DFT results

the reaction CH3C(C)CHC* + O* → CH2C(C)CHC* + OH* on Ru(0001) by rev-vdW-DF2 (remark: this method missed its lab check) → barrier height from the separately adsorbed reactants 1.48 eV
the reaction Mo(PhEt)* + O* → Mo* + cyclo[C(CH2CH3)(O)CHCHCHCHCH]* on Mo(110), PhEt: ethylbenzene by rev-vdW-DF2 (remark: this method missed its lab check; the saddle is only one stage's, and another may be higher; the barrier may be far too high, as the path may not begin at the reactant's lowest pose; DFT didn't follow the whole path) → barrier height from the separately adsorbed reactants 2.87 eV